First-principles data

r2SCAN on HSE06 geometries run on gallium nitride, substitutional W impurity at the Ga site, charge +1, spin 1, about C3v symmetry, nucleus: Ga with 4 N at 1.93 to 1.98 Å, 3.24 Å from the atom with the most spin, mean of 6 alike finished: ⁶⁹Ga quadrupole coupling constant = 13.3 MHz, spin density integrated over the atom's Voronoi cell = 0.016 electrons